DFT results

formula  space group  theory  DD-r2SCANH minimum direct gap minus fundamental gap [eV]
rhombohedral AlGaAsP  R3m  DD-r2SCANH with spin-orbit coupling  0.22
monoclinic Nb2ScO6  P2_1/c  DD-r2SCANH with spin-orbit coupling  0.05
orthorhombic CaGe2O5  Pbam  DD-r2SCANH with spin-orbit coupling  0.00
InSbO4  P21/c  DD-r2SCANH with spin-orbit coupling  0.00
tetragonal CuCaSF  P4/nmm  DD-r2SCANH with spin-orbit coupling  0.00
Sr-åkermanite (distrontium magnesium disilicate)  -  DD-r2SCANH with spin-orbit coupling  0.31
Ba3MgNb2O9  P-3m1  DD-r2SCANH with spin-orbit coupling  0.22
monoclinic In2Mg3S6  C2/m  DD-r2SCANH with spin-orbit coupling  0.36
ScAl(BO3)2  R-3  DD-r2SCANH  0.32
BaCdSbF  P4/nmm  DD-r2SCANH with spin-orbit coupling  0.00
tetragonal In2AgAsS2  I-4m2  DD-r2SCANH with spin-orbit coupling  0.00
tetragonal CuCaSeF  P4/nmm  DD-r2SCANH with spin-orbit coupling  0.00
orthorhombic BiAg2O3  Pnn2  DD-r2SCANH with spin-orbit coupling  0.01
orthorhombic calcium scandium oxide (CaSc2O4)  Pnma  DD-r2SCANH  0.00
double perovskite TaScBa2O6  -  DD-r2SCANH with spin-orbit coupling  0.00
orthorhombic Cu3BiS3  P2_12_12_1  DD-r2SCANH with spin-orbit coupling  0.11